| Formula | Case | Method | Remark | Result |
|---|---|---|---|---|
| clean Si(001)-(2×1) apart from the reaction site | reaction SiH3* → SiH2* + H* (decomposition of an adsorbed fragment; the group's H moves to a surface Si atom that is three or more bonds from its site, and its Si atom bonds to a surface Si atom that is two bonds from its site) at the two atoms of one dimer (Si-SiH3 and Si-H), 2.36 nm² cell | transition-state theory on RPBE//r2SCAN+rVV10 | r2SCAN+rVV10 missed its lab check on barriers; a bare dimer is flat rather than buckled in some state; a spin crossing wasn't calculated | log10 of the rate constant of crossing the barrier in s⁻¹ (400 °C) 3.9; log10 of the rate constant of crossing the barrier in s⁻¹ (600 °C) 5.9; log10 of the rate constant of crossing the barrier in s⁻¹ (800 °C) 7.1; log10 of the rate constant of crossing the barrier in s⁻¹ (1000 °C) 8.0 |
| β-Si3N4(0001) substrate with reactive-site densities of 6.0 NH2/nm² and 6.0 NH/nm² | reaction N-SiCl3* + N2H4 → N-SiCl2(NHNH2)* + HCl (co-reactant's ligand exchange; following N-H* + SiCl4 → N-SiCl3* + HCl; the grafted Si is bonded to one NH of the surface), 1.50 nm² cell | transition-state theory on ωB97M-V//r2SCAN+rVV10 | r2SCAN+rVV10 missed its lab check on barriers; the products lie above the transition state | log10 of the rate constant of crossing the barrier in s⁻¹ (from the adsorbed state, 300 °C) 7.5; log10 of the rate constant of crossing the barrier in s⁻¹ (from the adsorbed state, 400 °C) 8.4 |
| otherwise clean Si0.5Ge0.5(001)-(2×1) coherently strained to Si (−2.0% strain) | reaction SiCl2* → SiCl* + Cl* (decomposition of an adsorbed fragment; the group's Cl moves to a surface Ge atom that is bonded to its site) bridging neighbouring atoms of two dimers in one row (Si and Si), 2.36 nm² cell | transition-state theory on rev-vdW-DF2//r2SCAN+rVV10 | r2SCAN+rVV10 missed its lab check on barriers; one random arrangement of the alloy; the reference surface relaxed to a lower form | log10 of the rate constant of crossing the barrier in s⁻¹ (400 °C) 7.8; log10 of the rate constant of crossing the barrier in s⁻¹ (600 °C) 8.9; log10 of the rate constant of crossing the barrier in s⁻¹ (800 °C) 9.6; log10 of the rate constant of crossing the barrier in s⁻¹ (1000 °C) 10.1 |
| amorphous SiO2 with a surface Si-CH3 density of 4.1 nm⁻² | etch step (*O)3Si(CH3) + HF(g) + HF(g) → (*O)2SiF(CH3) + *OH + HF(g) (HF breaking the Si-O back bond, with a second HF as the proton's relay), at the Si that starts bonded to O at 1.62, O at 1.64, O at 1.67 and C at 1.85 Å, whose 1.62 Å bond breaks, 1.45 nm² cell | transition-state theory on rev-vdW-DF2//r2SCAN+rVV10 | r2SCAN+rVV10 missed its lab check on barriers; may include the release of crowding strain; one patch of a glass that a learned potential made; one site of one small amorphous model | log10 of the rate constant of crossing the barrier in s⁻¹ (from the adsorbed state, 25 °C) 0.2; log10 of the rate constant of crossing the barrier in s⁻¹ (from the adsorbed state, 250 °C) 4.7; log10 of the rate constant of crossing the barrier in s⁻¹ (from the adsorbed state, 600 °C) 7.1 |
| clean InP(110) | reaction N (adatom) + P (top layer) → N (top layer) + P (adatom) (an adatom's exchange into the top layer), 1.47 nm² cell | transition-state theory on HSE06-D3(BJ)//r2SCAN+rVV10 | not checked against measurements; its electronic state is in doubt | log10 of the rate constant of crossing the barrier in s⁻¹ (from an intermediate, 400 °C) -4.5; log10 of the rate constant of crossing the barrier in s⁻¹ (from an intermediate, 550 °C) -1.3; log10 of the rate constant of crossing the barrier in s⁻¹ (from an intermediate, 700 °C) 0.9 |
| Ge(111) with a monolayer of H (one on each outermost Ge atom) | etch step (*Ge)3GeF + HF(g) + H2O(g) → (*Ge)2GeF2 + *GeH + H2O(g) (HF breaking the Ge-Ge back bond, with H2O as the proton's relay), 1.25 nm² cell | transition-state theory on HSE06-D3(BJ)//r2SCAN+rVV10 | r2SCAN+rVV10 missed its lab check on barriers | log10 of the rate constant of crossing the barrier in s⁻¹ (from the adsorbed state, 25 °C) -29.7; log10 of the rate constant of crossing the barrier in s⁻¹ (from the adsorbed state, 250 °C) -12.2; log10 of the rate constant of crossing the barrier in s⁻¹ (from the adsorbed state, 600 °C) -2.8 |
| H-terminated Si(001)-(2×1) | reaction H* + H* → H2(g) (recombinative desorption) at the two atoms of one dimer (Si-H and C-H), 2.36 nm² cell | transition-state theory on ωB97M-V//r2SCAN+rVV10 with a CCSD(T) cluster correction | r2SCAN+rVV10 missed its lab check on barriers | log10 of the rate constant of crossing the barrier in s⁻¹ (400 °C) -10.2; log10 of the rate constant of crossing the barrier in s⁻¹ (600 °C) -4.7; log10 of the rate constant of crossing the barrier in s⁻¹ (800 °C) -1.3; log10 of the rate constant of crossing the barrier in s⁻¹ (1000 °C) 1.1 |
| hydroxylated alpha-Al2O3 (0001) surface with 15.3 bridging OH groups per square nanometre | reaction O-H* + O-AlMe(OiPr)* → (O)2Al(OiPr)* + CH4 (later ligand exchange; following O-H* + AlMe2(OiPr) → O-AlMe(OiPr)* + CH4; the grafted Al is bonded to one O and one OH of the surface), 1.37 nm² cell | transition-state theory on ωB97M-V//r2SCAN+rVV10 | r2SCAN+rVV10 missed its lab check on barriers | log10 of the rate constant of crossing the barrier in s⁻¹ (100 °C) -1.0; log10 of the rate constant of crossing the barrier in s⁻¹ (200 °C) 2.0; log10 of the rate constant of crossing the barrier in s⁻¹ (300 °C) 3.9; log10 of the rate constant of crossing the barrier in s⁻¹ (400 °C) 5.3 |